AgInCl4 [C2/m], +1.5% biaxial (100) strain at constant perpendicular cell length | PBE+D3(BJ) | strain energy: 1.825 meV/atom | average in-plane normal stress (+ tensile, − compressive): 0.917 GPa
zinc-blende cadmium(II) oxide | MACE-MPA-0 (machine-learned potential) | shear modulus (VRH average): 17.81 GPa | polycrystalline Young's modulus (Hill): 50.08 GPa | C11: 100.0 GPa | C12: 83.82 GPa | C44: 29.97 GPa
Ge4S3Se [R-3m] | PET-OMAD-S (machine-learned potential) | ΔH_f: -0.27 eV atom⁻¹
HfVTe4, two-dimensional crystal | PBEsol (remark: doubtful: the average over energy may be far from the value at the Fermi level itself, and can even change the other way) | density of states within about 0.2 eV of the Fermi energy: 0.534 states/eV per atom
SnGe3Si8 [P3m1], -2% [0001] uniaxial strain | SevenNet-l3i5 (machine-learned potential) | strain energy: 3.215 meV/atom | longitudinal stress in uniaxial tension (+) or compression (−): -2.310 GPa
Ca3BeF8 [Cmmm] | PBE | lowest zone-centre optic mode frequency (negative when imaginary): -218.9 cm^-1
SnSi7C8 [P3m1], under +6.75% shear between [11-20] and [0001] | PBE | harmonic mean of the directional hole effective masses: 0.637 m0 | strain energy: 20.93 meV/atom | τ_shear: 8.822 GPa
quaternary Heusler VMnCoAl | SevenNet-0 (machine-learned potential) | lowest zone-centre optic mode frequency (negative when imaginary): 109.2 cm^-1
CrMoO6, two-dimensional crystal | PBE | mean distance to the closest neighbouring atom: 1.745 Å | vertical height h between the lowest and highest atoms: 6.867 Å | lattice parameter a: 3.578 Å | lattice parameter b: 3.637 Å | average of the 5 shortest interatomic distances from the Cr site: 1.793 Å
Li2Sr2CTe [Pmn21], -0.8% [100] uniaxial strain | PBEsol | atomic volume: 21.7 Å³ per atom
SbB2N3 [Cmcm], same cell size and shape as AlB2N3 | LDA | density of states within about 0.4 eV of the Fermi energy: 0.181 states/eV per atom
In3Ga4AlAs8 [Pm] | PET-OMat-S (machine-learned potential) | atomic volume: 25.9 Å³ per atom
NiCu5 [R-3m] | PBE | ΔH_f: 0.41 eV atom⁻¹
dihafnium nitride [P42/mnm], +2.4% biaxial (110) strain at constant perpendicular cell length | PBE | density of states within about 0.2 eV of the Fermi energy: 0.434 states/eV per atom
RuNiGe4 [R-3m], same cell size and shape as RuNiSi4 | PBEsol | mean distance to the closest neighbouring atom: 2.353 Å | average of the 10 shortest interatomic distances from the Ge site: 2.611 Å
TiTaAlC [P-6m2] | r2SCAN (remark: doubtful: it includes the strain energy of another functional's geometry) | ΔH_f: -0.76 eV atom⁻¹
InAlSb2 [P-4m2] | r2SCAN+rVV10 | Debye temperature from elastic constants: 241.0 K
Zr2TiN3 [C2/m], ordered C2/m structure with 44% unlike-atom pairs | PBE | lattice parameter a: 16.50 Å | lattice parameter b: 3.179 Å | c-axis lattice parameter: 5.502 Å | crystal density: 6.642 g/cc | mean distance to the closest neighbouring atom: 2.213 Å | interaxial angle β in the conventional cell: 109.4 degrees
WTi3S3Se5 [Pm] | PBE+D3(BJ) | density of states within about 0.4 eV of the Fermi energy: 0.515 states/eV per atom
Zr2CN [R-3m], +2% biaxial strain in the (0001) plane | PET-OMat-S (machine-learned potential) | strain energy: 14.06 meV/atom | average in-plane normal stress (+ tensile, − compressive): 8.751 GPa
Cs2LiInBr6 [P4/mmm], P4/mmm order with 67% unlike pairs | optB86b-vdW (remark: doubtful: it includes the strain energy of another functional's geometry) | energy difference ΔE with respect to the Fm-3m ordered configuration: 26.22 meV/atom
Ta3VO10 [Pm], +1.5% biaxial strain in the (100) plane, other dimensions held | PBEsol (remark: without LO-TO splitting) | highest-frequency Γ mode without LO–TO splitting: 932 cm^-1
PdAu6BiIn2 [P3m1] | PBE | density of states within about 0.2 eV of the Fermi energy: 0.383 states/eV per atom
simple cubic tin | PBEsol | density of states within about 0.2 eV of the Fermi energy: 0.567 states/eV per atom
Pb3Zn3SSe5 [P3m1] | RPBE | atomic volume: 31.3 Å³ per atom
Pb2HgSeTe2 [I4mm] | r2SCAN+rVV10 | density of states within about 0.2 eV of the Fermi energy: 0.401 states/eV per atom
HfVO4 [P-4m2], same cell size and shape as HfSnO4 | PBEsol | largest atomic spin magnetic moment: 1.045 Bohr magnetons
SrPbSn2O6 [Amm2] | PBEsol | theoretical smallest direct gap: 2.469 eV
indium monotelluride [P63/mmc], -3.6% isotropic strain within the (0001) plane | PET-MAD-S 1.6+D3(BJ) (machine-learned potential) (remark: without LO-TO splitting) | highest-frequency Γ mode without LO–TO splitting: 220 cm^-1
YNbO4 [P21] | PBE | conduction-band effective mass: 1.98 m0
Al2Cu [P-3m1], -1% biaxial strain in the (0001) plane | PBEsol | lattice parameter a: 2.804 Å | c-axis lattice parameter: 6.226 Å | crystal density: 4.604 g/cc | mean distance to the closest neighbouring atom: 2.547 Å | distance from aluminum to the closest atom in its first coordination shell: 2.547 Å | longest Al–X distance (X = first-shell neighbor): 2.807 Å; vs experiment: unstrained Al2Cu (θ, I4/mcm): density 4.36 g/cm³
antiperovskite La3PbC | PBEsol | incompressibility: 65 GPa